DFT results

| Compound | System | Method | Remark | Result |
|---|---|---|---|---|
| aqueous conversion of [Cu(NO3)2(H2O)4] (octahedral, doublet, ligand bound by 2 O) to [Cu(NO3)2(H2O)2] (square planar, doublet, ligand bound by 2 O) | balanced by liquid water; ligand, in any protonation state: nitrate | PBE0-D3(BJ)/SMD//B3LYP-D4 with no outer waters | not checked against measurements | Gibbs energy change under standard-state conditions at 25 °C -2.7 kJ mol⁻¹ |
| the reaction Ru(cyclo[C(CHCH3)CHCHCHCH])(EtCp)* → Ru(EtCp)* + cyclo[C(CHCH3)CHCHCHCH]* on Ru(10-11) | - | rev-vdW-DF2 | this method missed its lab check; close to its periodic image, so may depend on the cell's size; no saddle, and the path may rise further | barrier along the proposed path, relative to the adsorbed reactant 1.27 eV |
| MoO2(NH2)Cl2 on Mo/N-terminated β-Mo2N(001) | - | optB88-vdW//rev-vdW-DF2 | the same calculation in rev-vdW-DF2 missed its lab check | formation energy relative to Mo(s), HCl(g), NH3(g), H2O(g) and H2(g) -6.69 eV |
| surface-bound SiHI3 on silicon-terminated Mo5Si3(110) | - | r2SCAN+rVV10//rev-vdW-DF2 | the same calculation in rev-vdW-DF2 missed its lab check | surface binding energy of the adsorbate, Eb (negative if bound) -0.90 eV; E_form (ref. HI(g), SiH4(g), H2(g)) -3.00 eV |
| C-covered Al3Ti(110) surface with Al termination (atomic C adlayer) | 1.4 nm² of surface per periodic cell | r2SCAN+rVV10//rev-vdW-DF2 | not checked against measurements; the surface itself rearranges; lies above a mixture of thinner and denser layers in rev-vdW-DF2; may be far too high, as forms that rebuild the surface were set aside | integral formation energy per adsorbate at 8.6 nm⁻², CH4(g)/H2(g) references 1.97 eV |
| gas-phase dissociative electron attachment e⁻ + SnMeBr → SnMe + Br⁻ | - | PBE0-D3(BJ)//ωB97X-D3(BJ) | not checked against measurements | thermochemical threshold at 0 K 0.20 eV |
| gas-phase dissociative ionization e⁻ + HfMe2 → HfMe⁺ + CH3 + 2 e⁻ | - | B2GP-PLYP-D3(BJ)//ωB97X-D3(BJ) | not checked against measurements; the spin-orbit correction may lower a closed shell slightly too much | thermochemical threshold at 0 K 9.40 eV |
| gas-phase dissociation Ti(NH2)(NMe2) → Ti(NH2) + NMe2 | - | PBE0-D3(BJ)//ωB97X-D3(BJ) | not checked against measurements; a structure keeps a stray imaginary mode | D_0 3.43 eV |
| (110)-oriented silicon in which every top surface atom carries one H atom | etch step (*Si)(*SiH)2SiF + HF(g) + HF(g) → (*SiH)2SiF2 + *SiH + HF(g) (HF breaking the Si-Si back bond, with a second HF as the proton's relay), computational cell spanning 1.25 nm² in the surface plane | r2SCAN+rVV10 | - | interatomic distance between the newly bonded Si and F atoms in the product 1.60 Å; interatomic distance between the newly bonded Si and H atoms in the product 1.49 Å |
| rutile-phase TiO2 containing 2 La in place of Ti and 1 vacant O site per 8 formula units | lowest-energy configuration in the search, zero-stress geometry, symmetry P1, a ≤ b along the parent rutile axes | DFT (LDA) | the same calculation in r2SCAN+rVV10 missed its lab check; the rutile cell is probably only metastable; the rutile cell is partly reconstructed; undoped rutile TiO2 comes out much too soft | soft phonon frequency for polarization along a 180 cm-1; frequency of the b-polarised soft phonon 227 cm-1; soft TO mode frequency for E ∥ c 355 cm-1; ratio of the soft-mode dielectric strength to the ionic permittivity along a 0.14; ratio of the soft-mode dielectric strength to the ionic permittivity along b 0.14; ratio of the soft-mode dielectric strength to the ionic permittivity along c 0.13 |
| the intermediate in the aqueous cleavage of the Si-Si bond of SiH3-SiH3 (a cluster model of silicon) by H2F3⁻ | 3 further explicit waters, etchant at 1 mol/L, associative path; at this point: adduct | B3LYP-D4/C-PCM | - | Si–Si(leaving group) distance 2.442 Å; Si–F bond distance (new bond) 1.921 Å; angle subtended at the central atom by the added group and the leaving group 177 degrees |
| methylated amorphous SiO2 (a model of SiOCH), with 2.8 Si-CH3 and 1.4 OH per nm² | reaction OH* + APTES → C9H22NO3Si* + H2O (APTES = (3-aminopropyl)triethoxysilane), 1.45 nm² cell, gas at 10 Pa | transition-state theory on ωB97M-V//r2SCAN+rVV10 | r2SCAN+rVV10 missed its lab check on sticking probabilities; one patch of a glass that a learned potential made; the slab may have a lower form; with estimated vibrations | common logarithm of the forward reaction rate coefficient (per second, from the adsorbed state) at 250 °C -5.1 |
| the reaction CH3N(C)CH2CHCH2* + O* → CH3N(C)CH2CCH2* + OH* on Ni(111) | - | harmonic transition-state theory on r2SCAN+rVV10//rev-vdW-DF2 | the same calculation in rev-vdW-DF2 missed its lab check on barriers | common logarithm of the rate constant of the forward reaction in s⁻¹ per site, at 200 °C and unit coverages 1.5; common logarithm of the rate constant of the forward reaction in s⁻¹ per site, at 300 °C and unit coverages 3.6; common logarithm of the rate constant of the forward reaction in s⁻¹ per site, at 400 °C and unit coverages 5.0; log10 of the reverse reaction rate per site in s⁻¹ at unit coverages and 300 °C 3.9 |
| 4H-SiC(0001), with one OH on each top Si atom | ordered monolayer of the silanetriol C8H20O3Si (O-H* + R-Si(OH)3 → O-Si(OH)2R* + H2O, R = octyl), grafting density 4.07 molecules/nm², 1 per simulation cell | r2SCAN+rVV10 on rev-vdW-DF2 geometries | this kind of calculation missed its lab check; on the hexagonally stacked one of this polytype's two terraces; such changes were mostly too negative; the silanes aren't cross-linked | ΔΦ (vacuum level shift, no band bending) 0.43 eV |
| InN | vacancy on the In sublattice, charge state -3, free-carrier scattering neglected, defect concentration 1 × 10²⁰ cm⁻³ | HSE06 (partly with r2SCAN force constants) + T-matrix and Boltzmann transport | the same calculation in r2SCAN missed its lab check on dopants that give free carriers; the defect's scattering is probably a little low; a lower structure may have been missed; this charge state may not be the stable one | average inverse relaxation time for phonon-defect scattering at 0.5 THz 0.13 ns⁻¹; average inverse relaxation time for phonon-defect scattering at 1 THz 2.1 ns⁻¹; average inverse relaxation time for phonon-defect scattering at 1.5 THz 12 ns⁻¹; average inverse relaxation time for phonon-defect scattering at 2 THz 47 ns⁻¹; average inverse relaxation time for phonon-defect scattering at 3 THz 100 ns⁻¹; average inverse relaxation time for phonon-defect scattering at 4 THz 110 ns⁻¹ |
| Si-O hydrolysis step in acidic wet etching of SiO2 (modeled by the Si(OSiH3)3-OH cluster) with aqueous H3O⁺ | extra explicit waters: 3, etchant: 1 M, mechanism: associative | ωB97M-V/SMD//B3LYP-D4 | this method missed its lab check; the change with temperature is unreliable; probably too high, as the hydronium must stay beside the bond | largest free energy barrier at 80 °C measured from the reactants or any preceding minimum 87.9 kJ mol⁻¹; log10 of the reaction rate per bond in 1/s from the Eyring equation at 80 °C with 1 M etchant -0.1; largest free energy barrier at 160 °C measured from the reactants or any preceding minimum 102.9 kJ mol⁻¹; log10 of the reaction rate per bond in 1/s from the Eyring equation at 160 °C with 1 M etchant 0.5 |
| polar orthorhombic (Pca21) ZrO2 with Sc on 6.25% of the cation sites, compensating vacancies on 1.56% of the O sites and uncompensated vacancies on 3.12% of the O sites | stress-free, one quasi-random Zr30Sc2O61 cell, single domain, axis 1 the long one and 3 along the polarization as counted from fluorite | DFT-HSE06 | not checked against measurements | piezoelectric charge constant d33 -2.5 pm/V; piezoelectric charge constant d31 -3.0 pm/V; piezoelectric charge constant d32 -2.0 pm/V; piezoelectric charge constant d15 -3.1 pm/V; piezoelectric charge constant d24 7.8 pm/V; d33,f piezo coefficient of a clamped thin film (c-axis direction) -4.00 pm/V |
| Ga-Zn-O in the amorphous phase (Ga:Zn at. ratio 2:1) | O atom (neighbours Ga at 1.87 Å (which has 4 O), Zn at 1.97 Å (2 O), Zn at 1.99 Å (4 O), Zn at 2.17 Å (4 O); 2.87 Å from the defect) at an O vacancy (charge +1; the missing O was bonded to 1 Ga and 2 Zn; nearest metals Zn at 1.5 Å, Ga at 2.0 Å, Zn at 2.8 Å, Ga at 3.0 Å and Zn at 3.1 Å) | DFT-r2SCAN | a learned potential made the glass; this form is never the stable one in HSE06 | integrated s spin density within the atom's PAW sphere 0.007 electrons; α minus β p-electron population in the atom's PAW sphere 0.055 electrons |
| NiSi(010) (clean surface, Pnma indexing, b = shortest axis) | surface Ni atom (bonded to 4 Si, and to Cl of the adsorbate; 0.2 Å above the adsorbate-free surface's top heavy atom) beside intact adsorbed SiMe3Cl, surface concentration Γ = 0.89 nm⁻² | RPBE ΔSCF on r2SCAN+rVV10 geometries | its lab check passed, but had no case like this; the thin slab distorts; the surface is metastable, as it has a lower form; its calibration, in a metal, may not carry over; at best metastable, as a reacted form is lower | Ni 2p3/2 BE (vs. EF, one-point calibration to experiment) 852.81 eV |
| reaction 2/3 Ru3(CO)12(g) + 6 SiH2I2(g) → Ru2Si3(s) + 3 SiI4(g) + 8 CO(g) + 6 H2(g) | - | RPBE//rev-vdW-DF2 | this method missed its lab check, putting depositions too far uphill | electronic reaction energy ΔEr 2.90 eV; reaction free energy at 200 °C with each gas at 1 bar -3.73 eV; reaction free energy at 300 °C with each gas at 1 bar -4.98 eV; reaction free energy at 400 °C with each gas at 1 bar -6.22 eV |
| perovskite cell of 4 SrTiO3 units with co-substitution of 1 Ti by Al and 1 O by F | most stable configuration found, fully relaxed, P4 symmetry, pseudocubic a ≤ b ≤ c, clamped single-domain values at 0 K | r2SCAN+rVV10 with PBEsol's Born charges and ε∞ | this method missed its lab check; the cell is polar, so this may be a frozen ferroelectric's response; omits the quantum motion that keeps real SrTiO3 non-polar | ⟨εs⟩ 88.7; a-axis static dielectric constant 99.2; static εr along b 99.2; static relative permittivity along the c axis 67.8 |
| gaseous Ti(NEtMe)⁺ | triplet, rearranged, cation of: (ethylmethylamido)titanium | r2SCAN-D4//ωB97X-D3(BJ) | the singlet is spin-contaminated, so the true gap is probably about twice this | singlet energy relative to the triplet (without ZPE) 0.46 eV |
| a-InGaZnO4 cooled at a rate of 270 × 10¹² K/s | O atom (bonded to 2 In and 2 Ga at 1.99 to 2.16 Å), pristine structure from quench run 3 | LAK on r2SCAN geometries | such values missed their lab check; a learned potential made the glass | ¹⁷O quadrupole coupling constant (C_Q) 3.02 MHz |
| the gas-phase dissociative ionization e⁻ + InCl(NMe3) → In(NMe3) + Cl⁺ + 2 e⁻ | - | CCSD(T)//ωB97X-D3(BJ) | not checked against measurements | thermochemical threshold at 0 K 17.49 eV |